Calculated properties

ordered HgAs1.25P0.75 (space group #1) was studied in AM05, where its mixing enthalpy with respect to Pna21 HgP2 and Pna21 HgAs2 equals 24.98 meV per atom.